We ran DFT-r2SCAN on a neutral scandium-on-iridium antisite defect in Sc₂IrO₆ (P4₂/mnm) (36-atom supercell) and found that its average nearest-neighbor outward relaxation at the defect site is 0.154 Å and its maximum atomic displacement in the host lattice is 0.170 Å.
We ran DFT-r2SCAN on a neutral Ti vacancy (site 3 of 3) in ZrTi5C6 (P-3m1) (48-atom cell) (remark: doubtful: the cell's symmetry or starting geometry may have kept it from a lower structure) and found that its average nearest-neighbor outward relaxation at the defect site is 0.066 Å and its maximum atomic displacement in the host lattice is 0.066 Å.
We ran DFT-r2SCAN on a neutral barium vacancy in Ba₂CaCr₂O₆ (I4/mmm) (44-atom supercell) and found that its average nearest-neighbor outward relaxation at the defect site is 0.079 Å and its maximum atomic displacement in the host lattice is 0.159 Å.
When a neutral tin-on-silicon antisite defect (site 5 of 6) in SnSi₃C₂Ge₂ (Pm) (32-atom supercell) is calculated with DFT-r2SCAN, the average nearest-neighbor outward relaxation at the defect site is 0.198 Å and the maximum atomic displacement in the host lattice is 0.209 Å.
When a neutral copper vacancy (next to 8 Cu and 2 Si) in CaCu₁₁Si (P1̄) (26-atom supercell) is calculated with DFT-r2SCAN, the average nearest-neighbor outward relaxation at the defect site is -0.049 Å and the maximum atomic displacement in the host lattice is 0.088 Å.
We ran DFT-r2SCAN on a neutral Cu vacancy in Ag8Cu (P-3m1) (36-atom cell) and found that its average nearest-neighbor outward relaxation at the defect site is -0.025 Å and its maximum atomic displacement in the host lattice is 0.052 Å.
When a neutral Si vacancy (site 2 of 2) in SnSi6C7 (R3) (28-atom cell) is calculated with DFT-r2SCAN, the average nearest-neighbor outward relaxation at the defect site is 0.215 Å and the maximum atomic displacement in the host lattice is 0.249 Å.
When a neutral zinc-on-gallium antisite defect (site 2 of 2) in Mg₅ZnGa₄ (P4/mmm) (40-atom supercell) is calculated with DFT-r2SCAN, the average nearest-neighbor outward relaxation at the defect site is -0.018 Å and the maximum atomic displacement in the host lattice is 0.032 Å.
We ran DFT-r2SCAN on a neutral arsenic vacancy in GaAl₂As₂Sb (Imm2) (30-atom supercell) and found that its average nearest-neighbor outward relaxation at the defect site is -0.194 Å and its maximum atomic displacement in the host lattice is 0.489 Å.
When a neutral silicon-on-germanium antisite defect (site 8 of 9) in Ge₉Si₅ (Cm) (42-atom supercell) is calculated with DFT-r2SCAN, the average nearest-neighbor outward relaxation at the defect site is -0.039 Å and the maximum atomic displacement in the host lattice is 0.040 Å.
When a neutral cesium vacancy in CsICl₆ (R3̄m) (32-atom supercell) is calculated with DFT-r2SCAN, the average nearest-neighbor outward relaxation at the defect site is -0.034 Å and the maximum atomic displacement in the host lattice is 0.130 Å.
We ran DFT-r2SCAN on a neutral titanium-on-zinc antisite defect in TiPtNiZn (I4̄m2) (32-atom supercell) and found that its average nearest-neighbor outward relaxation at the defect site is 0.016 Å and its maximum atomic displacement in the host lattice is 0.043 Å.
We ran DFT-r2SCAN on a neutral strontium vacancy (site 1 of 2) in Sr₈Sb₅Te (I4̄) (28-atom supercell) and found that its average nearest-neighbor outward relaxation at the defect site is -0.030 Å and its maximum atomic displacement in the host lattice is 0.538 Å.
When a neutral Sc-on-Pd antisite (13-fold site) in ScPd6Sn2 (P-62m) (27-atom cell) is calculated with DFT-r2SCAN, the average nearest-neighbor outward relaxation at the defect site is 0.015 Å and the maximum atomic displacement in the host lattice is 0.285 Å.
When a neutral tantalum-on-hafnium antisite defect (site 2 of 3) in Hf₅Ta₂C₇ (P1̄) (28-atom supercell) is calculated with DFT-r2SCAN, the average nearest-neighbor outward relaxation at the defect site is -0.037 Å and the maximum atomic displacement in the host lattice is 0.045 Å.
When a neutral C vacancy in Ge7C (R3m) (under -1.6% of biaxial strain in the (111) plane, 32-atom cell) is calculated with DFT-PBEsol, the average nearest-neighbor outward relaxation at the defect site is -0.235 Å and the maximum atomic displacement in the host lattice is 0.251 Å.
We ran DFT-r2SCAN on a neutral zinc vacancy (site 2 of 4) in Mg₄Zn₄S₇Se (P3m1) (48-atom supercell) and found that its average nearest-neighbor outward relaxation at the defect site is 0.077 Å and its maximum atomic displacement in the host lattice is 0.157 Å.
When a neutral zirconium vacancy in ZrSnS₃Se (Cm) (36-atom supercell) is calculated with r2SCAN+D3(BJ), the average nearest-neighbor outward relaxation at the defect site is -0.365 Å and the maximum atomic displacement in the host lattice is 1.042 Å.
We ran DFT-r2SCAN on a neutral ruthenium vacancy (8-fold site) in Ru₃CoAl₄ (P4/mmm) (32-atom supercell) and found that its average nearest-neighbor outward relaxation at the defect site is -0.009 Å and its maximum atomic displacement in the host lattice is 0.026 Å.
We ran r2SCAN+D3(BJ) on a neutral zirconium vacancy in HfZrVS₆ (R3) (36-atom supercell) and found that its average nearest-neighbor outward relaxation at the defect site is 0.000 Å and its maximum atomic displacement in the host lattice is 0.308 Å.
When a neutral Y vacancy (5-fold site) in YC (C2/m) (24-atom cell) is calculated with DFT-r2SCAN, the average nearest-neighbor outward relaxation at the defect site is 0.094 Å and the maximum atomic displacement in the host lattice is 0.146 Å.
When a neutral S vacancy (site 2 of 3) in Pb3Sn2S3Te2 (Cm) (30-atom cell) is calculated with DFT-r2SCAN, the average nearest-neighbor outward relaxation at the defect site is -0.111 Å and the maximum atomic displacement in the host lattice is 0.592 Å.
We ran DFT-r2SCAN on a neutral nitrogen vacancy (site 1 of 2) in Zr₈Al₂C₃N₃ (P3̄m1) (48-atom supercell) and found that its average nearest-neighbor outward relaxation at the defect site is 0.056 Å and its maximum atomic displacement in the host lattice is 0.068 Å.
We ran DFT-r2SCAN on a neutral zirconium vacancy in ZrCu₄Zn (F4̄3m) (24-atom supercell) and found that its average nearest-neighbor outward relaxation at the defect site is -0.045 Å and its maximum atomic displacement in the host lattice is 0.197 Å.
We ran DFT-r2SCAN on a neutral aluminum-on-scandium antisite defect (site 1 of 2) in Sc₂GaAlN₄ (Pm) (32-atom supercell) and found that its average nearest-neighbor outward relaxation at the defect site is -0.152 Å and its maximum atomic displacement in the host lattice is 0.188 Å.
When a neutral S vacancy (site 2 of 8) in Zr2WMoS8 (Pm) (24-atom cell) is calculated with r2SCAN+D3(BJ), the average nearest-neighbor outward relaxation at the defect site is 0.181 Å and the maximum atomic displacement in the host lattice is 0.426 Å.
When a neutral tantalum vacancy in TaRuPt₂ (P4/mmm) (32-atom supercell) is calculated with DFT-r2SCAN, the average nearest-neighbor outward relaxation at the defect site is -0.009 Å and the maximum atomic displacement in the host lattice is 0.019 Å.
When a neutral carbon-on-nitrogen antisite defect in PtNiC₆N₆ (Fm3̄m) (28-atom supercell) is calculated with DFT-r2SCAN, the average nearest-neighbor outward relaxation at the defect site is -0.072 Å and the maximum atomic displacement in the host lattice is 0.072 Å.
When a neutral Zn-on-Sn antisite in ZnGa2SnN4 (I-4) (40-atom cell) is calculated with DFT-r2SCAN, the average nearest-neighbor outward relaxation at the defect site is -0.037 Å and the maximum atomic displacement in the host lattice is 0.060 Å.
When a neutral aluminum vacancy (next to 4 Al, 4 Pt and 4 Ti) in Ti₂PtAl₃ (Cmmm) (36-atom supercell) is calculated with DFT-r2SCAN, the average nearest-neighbor outward relaxation at the defect site is -0.039 Å and the maximum atomic displacement in the host lattice is 0.125 Å.
We ran DFT-PBEsol on a neutral Cr vacancy (site 2 of 2) in Cr4InAlC2 (P-6m2) (32-atom cell) (remark: doubtful) and found that its average nearest-neighbor outward relaxation at the defect site is -0.058 Å and its maximum atomic displacement in the host lattice is 0.066 Å.
We ran DFT-PBEsol on a neutral potassium vacancy in K₂IrBr₆ (C2/m) (36-atom supercell) and found that its average nearest-neighbor outward relaxation at the defect site is -0.017 Å and its maximum atomic displacement in the host lattice is 0.097 Å.